IrPt2Al3 (space group Fmmm) was studied in HSE, where its electronic density of states near the Fermi level (within about 0.4 eV) equals 0.168 states/eV per atom.
Within optB88-vdW, CrTi$_{3}$Te$_{8}$ (space group R$\bar{3}$m) is found to have an electronic density of states near the Fermi level (within about 0.4 eV) of 0.460 states/eV per atom, a spin polarisation in the vicinity of the Fermi level of 15.34 % and a maximum spin magnetic moment on a single atom of 2.839 μ_B.
PtSn$_{2}$Se$_{2}$S$_{4}$ (space group Cm) was studied in rev-vdW-DF2, where its calculated E$_{g}$ equals 0.68 eV.
Within r²SCAN, In substituting for Pb in Tl2Pb2Se3 (space group P-1) (1 in 8) (remark: doubtful: it includes the strain energy of another functional's geometry) is found to have a substitution energy E$_{sub}$ of 0.57 eV.